First-principles data

With r2SCAN+rVV10, we obtain for ordered NbW0.5Mo0.5Se4 [Pmm2, orthorhombic] (-2.25% [001] uniaxial strain) (remark: doubtful: the average over energy may be far from the value at the Fermi level itself, and can even change the other way) a mean density of states in a window of roughly ±0.4 eV centred on E_F of 0.432 states/eV per atom.
Calculations on marcasite-type RuAs2 [Pnnm, orthorhombic] (+1% biaxial strain parallel to (001)) with r2SCAN meta-GGA yield a lowest zone-center optical phonon frequency (negative if imaginary) of 132.0 cm-1.
With SevenNet-l3i5 (machine-learned potential), we obtain for ScTaO4 [P-1] (+1.5% uniaxial strain along [100], other dimensions held) an energy difference ΔE with respect to the unstrained lattice of 2.295 meV/atom and a σ_uniaxial (tensile > 0) of 4.339 GPa.
Calculations on InAs [Fm-3m, cubic] (same cell size and shape as InSb) with GGA-PBEsol yield a mean density of states in a window of roughly ±0.2 eV centred on E_F of 0.751 states/eV per atom and a Fermi velocity averaged over the Fermi surface of 7.252 10⁵ m/s.
With PET-OMat-S (machine-learned potential), we obtain for Ga3PSb2 [P3m1, trigonal] (external pressure of 1.5 GPa) an average volume per atom of 26.1 A^3/atom.
Calculations on Sn3Co7Ag2 [P3m1, trigonal] with WC yield a mean density of states in a window of roughly ±0.4 eV centred on E_F of 1.153 states/eV per atom, a DOS spin polarization near E_F of -60.31 % and a maximum site-projected spin moment of 1.635 μB.
Calculations on cubic FeKRb2F6 with r2SCAN meta-GGA yield a maximum site-projected spin moment of 4.290 μB.
With revPBE+D3(BJ), we obtain for rock salt InSb a mean density of states in a window of roughly ±0.2 eV centred on E_F of 0.626 states/eV per atom and a Fermi velocity averaged over the Fermi surface of 9.751 10⁵ m/s.
With GGA-PBE, we obtain for a 2D form of MoSSe a lowest zone-center optical phonon frequency (negative if imaginary) of 199.4 cm-1.
Calculations on hexagonal close-packed Ti with r2SCAN meta-GGA (remark: doubtful: it includes the strain energy of another functional's geometry) yield an energy relative to the body-centred cubic (bcc) structure of -144.6 meV/atom.
With GGA-PBE, we obtain for SnMgO2 [Cm, monoclinic] (same cell size and shape as MgZnO2) a calculated direct band gap of 0.862 eV.
With PET-MAD-S 1.6 (machine-learned potential), we obtain for V2SeS [P-6m2] a heat of formation of -0.79 eV atom⁻¹.